Simulation summary

F-43m GaN(111)B on P63/mmc MoSe2(0001), fit 2 by r²SCAN+rVV10 with HSE06 band edges → valence-band edge of GaN above that of MoSe₂ -0.254 eV, conduction-band edge of GaN above that of MoSe₂ 1.35 eV
B2 PrHg (110)/fcc Cu (111) by r²SCAN+rVV10 → interface separation energy 2.46 J/m², minimum interfacial distance 2.61 angstrom, V_CPD -1.50 eV
P3121 AlAsO4(0001) on P-3m1 La2O3(0001) by r²SCAN+rVV10 with HSE06 band edges → valence-band edge of AlAsO₄ above that of La₂O₃ -1.85 eV, conduction-band edge of AlAsO₄ above that of La₂O₃ -0.893 eV
HfNBr on CdPSe3 by r²SCAN+rVV10 → E_bind 13.0 meV/Å², vdW gap width 3.55 angstrom, interface dipole potential step -0.0400 eV
1L-BiOCl/1L-GaGeTe by r²SCAN+rVV10 with HSE06 band edges → conduction-band edge of BiOCl above that of GaGeTe -0.923 eV
cubic SrHg (100)/cubic NaCl (100), coincidence cell 2 by r²SCAN+rVV10 (remark: this method failed a lab check: work of separation) → interface separation energy 0.269 J/m²
tetragonal TiAlN₂ (001) [rock salt (100)]/B1 MgO (100), coincidence cell 2 by r²SCAN+rVV10 with HSE06 band edges (remark: this method failed a lab check: a barrier's change between two metals on one substrate) → Schottky barrier to the conduction band 2.00 eV, Schottky barrier to the valence band 4.70 eV
Zr/Si (110) stack by r²SCAN with HSE06 band edges → Schottky barrier to the conduction band 0.451 eV, Schottky barrier to the valence band 0.668 eV; vs experiment: Zr on Si: Schottky barrier for electrons 0.55 eV (n-type, approximate typical value), Schottky barrier for holes 0.55 eV ((111) face, p-type, polycrystalline contact, photoresponse)